Computed values

Q: What does PBEsol give for a (11-20)-oriented surface of trigonal BaSrHgAs2 (space group #156) (t_film = 4.6 Å)?
A: The mean nearest-neighbour distance is 2.791 Å, the film thickness (nucleus to nucleus) is 3.826 Å and the minimum nearest-neighbour distance is 2.569 Å.